DFT results

| Compound | Symmetry | System | Functional | Remark | Result |
|---|---|---|---|---|---|
| single Pd adatom on the Si-terminated surface of the MnP-type PdSi(011) slab | - | ideal cut, lowest-energy termination | r²SCAN | not checked against measurements; this ideal face wouldn't be stable in equilibrium | Vineyard frequency prefactor, hop along [100] 10 THz; magnitude of the imaginary phonon frequency at the diffusion saddle point, along [100] 0.9 THz |
| Pd2Si | P-62m | Si on Pd's site paired with one Pd vacancy | r²SCAN | not checked against measurements; its lowest form is 2 × Pd vacancy plus Si interstitial; the vibrations may not be converged with the k-points; a lower path may exist; may depend on the cell's size; the crystal distorts easily, so it may depend on the cell; may be far off, as the crystal is nearly unstable | Vineyard attempt frequency along c 600 THz |
| the Al vacancy on Al-terminated Os2Al3-type Ru2Al3(001) | - | ideal cut, lowest-energy termination | r²SCAN | not checked against measurements; uses lower magnetic states in which it wasn't relaxed | Vineyard prefactor 11 THz; absolute value of the imaginary phonon frequency of the saddle-point configuration 3.6 THz |
| Lu vacancy on the Lu/Si-terminated (001) surface of CrB-type LuSi | - | ideal cut | r²SCAN | not checked against measurements; a lower path may exist; this ideal face wouldn't be stable in equilibrium | Vineyard frequency prefactor, [100] crossing hop 11 THz; size of the imaginary frequency along the reaction coordinate at the transition state, jump across [100] 1.2 THz |
| single Al vacancy at the Al-terminated OsAl(111) surface (CsCl type) | - | ideal cut, lowest-energy termination | r²SCAN | not checked against measurements; its lowest form is Os vacancy plus Os on Al's site; this ideal face wouldn't be stable in equilibrium; uses lower magnetic states in which it wasn't relaxed | Vineyard prefactor 18 THz; absolute value of the imaginary phonon frequency of the saddle-point configuration 2.6 THz |
| adsorbed Si atom on Rh/Si-terminated RhSi(010) (MnP type) | - | ideal cut | r²SCAN | not checked against measurements | Vineyard frequency prefactor, hop along [100] 2.3 THz; magnitude of the imaginary phonon frequency at the diffusion saddle point, along [100] 3.0 THz |
| Al adatom on the Al/Sc-terminated L1_2 Al3Sc(211) surface | - | ideal cut, lowest-energy termination | r²SCAN | not checked against measurements; uses lower magnetic states in which it wasn't relaxed | Vineyard frequency prefactor, [01-1] crossing hop 28 THz; size of the imaginary frequency along the reaction coordinate at the transition state, jump across [01-1] 2.3 THz |
| the Mo vacancy on bcc Mo(110) | - | ideal cut | r²SCAN | not checked against measurements | Vineyard frequency prefactor, [001] crossing hop 130 THz; size of the imaginary frequency along the reaction coordinate at the transition state, jump across [001] 2.2 THz |
| the W adatom on bcc W(310) | - | ideal cut | r²SCAN | not checked against measurements | Vineyard frequency prefactor, [001] crossing hop 7.3 THz; size of the imaginary frequency along the reaction coordinate at the transition state, jump across [001] 1.8 THz |
| Al adatom on Al/Cu-terminated θ-CuAl2(101) | - | top atoms shifted to the lowest form found in the cut's own cell | r²SCAN | not checked against measurements; this form of the face wouldn't be stable in equilibrium; the path runs obliquely to this direction | Vineyard frequency prefactor, hop along [-1-11] 75 THz; magnitude of the imaginary phonon frequency at the diffusion saddle point, along [-1-11] 1.8 THz |
| the Zr vacancy on Si/Zr-terminated C49 ZrSi2(001) | - | ideal cut | r²SCAN | not checked against measurements; its lowest form is Si vacancy plus Si on Zr's site; a lower path may exist; a lower form of the defect may exist; may not be converged with the cell's size; this ideal face wouldn't be stable in equilibrium; an unusually large prefactor, for which the harmonic approximation is untested | Vineyard frequency prefactor, hop along [100] 1900 THz |
| Al vacancy on Al-terminated D019 Al3Y(10-11) | - | ideal cut, lowest-energy termination | r²SCAN | not checked against measurements; uses lower magnetic states in which it wasn't relaxed; this ideal face wouldn't be stable in equilibrium | Vineyard frequency prefactor, hop along [010] 85 THz; magnitude of the imaginary phonon frequency at the diffusion saddle point, along [010] 4.2 THz |